DFT results

monoclinic Cs₂BaZnCdS₄ [Cm]; optB88-vdW; Cs₂BaZn₂S₄–Cs₂BaCd₂S₄ mixing energy (C2/m endmembers as reference): 7.797 meV/atom